First-principles data

Task: estimate the DFT (r2SCAN) result for HgZn3Se3Te [R3m].
Answer: E_form -0.61 eV atom⁻¹

Task: estimate the PET-OMat-S (machine-learned potential) result for HfZr2VN4 [#8] (uniaxial [100] strain of -1.5%).
Answer: strain-induced change in total energy 2.390 meV atom⁻¹ and longitudinal stress in uniaxial tension (+) or compression (−) -4.565 GPa

Q: What does DD-r2SCANH give for Al2GeSe [#122] (biaxially strained by -0.8% in the (001) plane)?
A: The calculated band-gap energy is 1.87 eV.

Q: What does DFT (PBEsol) give for FeCo2Pt5 [#8]?
A: The density of electronic states g(E) within roughly 0.4 eV on either side of the Fermi level is 1.130 states/eV per atom, the spin polarisation in the vicinity of the Fermi level is -42.01 %, the largest local spin magnetic moment μ_spin is 3.053 μ_B and the energy relative to the ordered Cmmm structure is -2.606 meV atom⁻¹.

Task: estimate the DFT (r2SCAN) result for Sc3SbIn2F14 [#44].
Answer: unit-cell parameter a 6.686 Å, b lattice parameter 8.307 Å, lattice parameter c 10.94 Å, crystallographic density Dx 4.113 g/cm³, mean distance to the closest neighbouring atom 2.158 Å and shortest F–neighbor distance in the first coordination shell 1.991 Å

Task: estimate the hybrid DFT (HSE06) result for BeCd5O6 [#156].
Answer: V/N 15.0 Å^3/atom

Q: What does DFT (PBEsol) give for CdTiN2 [#156]?
A: The V/N is 11.9 Å^3/atom.

Task: estimate the SevenNet-0 (machine-learned potential) result for Ru3Ga [#221] (remark: without LO-TO splitting).
Answer: highest phonon wavenumber at q = 0 (without LO–TO splitting) 188 cm⁻¹

Q: What does mBJ give for KCO2H [#63]?
A: The calculated band-gap energy is 6.82 eV.

Task: estimate the DFT (PBEsol) result for LiLu2NbO6 [#14] (biaxially strained by +0.8% in the (010) plane).
Answer: electron effective mass 1.26 m₀

Q: What does r2SCAN+SOC give for W3Pd2 [I4/mmm] (+3% biaxial strain in the (110) plane)?
A: The density of electronic states g(E) within roughly 0.2 eV on either side of the Fermi level is 0.717 states/eV per atom.

Task: estimate the DFT (r2SCAN) result for MgZn5S5Se [#156].
Answer: V/N 20.6 Å^3/atom

Task: estimate the HLE17 result for PbMn2SeTe2 [#156] (remark: not the ground state).
Answer: largest local spin magnetic moment μ_spin 4.553 μ_B

Task: estimate the GW (G0W0 from r2SCAN) result for C20H12N4S4 [C2/c] (at 3 GPa).
Answer: calculated minimum direct band gap 2.464 eV

Task: estimate the DFT (PBEsol) result for Fe2Pd5 [#15] (uniaxial [010] strain of -0.8%).
Answer: V/N 13.9 Å^3/atom

Task: estimate the DFT (r2SCAN) result for PbZn4Se5 [I-4m2].
Answer: E_form -0.72 eV atom⁻¹